Crystal & Case & Theory & Shortest Ag-Mo contact [angstrom] & Ag solute Bader net charge [e] & Segregation-induced normal expansion of the grain boundary, relative to the undecorated boundary [angstrom] \\
\hline
bcc-Mo Σ19 (116)[1-10] symmetric tilt grain boundary containing Ag & Mo-site substitution, solute areal density 3.27 nm⁻² & r²SCAN & 2.75 & -0.39 & 0.05 \\